First-principles data

1. Cd3SSeTe (P3m1, No. 156), neutral V_{Se} defect, under -1.5% of biaxial strain in the (0001) plane (on the ordered crystal's own axes), 24-atom cell: HSE06 calculated width of the largest electronic gap close to EF 1.131 eV, calculated energy gap between occupied and unoccupied states 1.131 eV
2. cubic RbMgF3: HSE06 calculated width of the largest electronic gap close to EF 9.584 eV, calculated energy gap between occupied and unoccupied states 9.584 eV
3. LaH2F (P6/mmm), neutral La vacancy, 32-atom cell: PBEsol (remark: doubtful: the moment doesn't fit the electron count, so bands are partly filled on this k-mesh) calculated width of the largest electronic gap close to EF 2.168 eV, calculated energy gap between occupied and unoccupied states 0.000 eV
4. bridgmanite (MgSiO3) (Pnma): PBEsol+D3 calculated width of the largest electronic gap close to EF 6.065 eV, calculated energy gap between occupied and unoccupied states 6.065 eV [measured: MgSiO3 (enstatite, Pbca): band gap = 8.8 eV (300 K, normal-incidence specular reflectance)]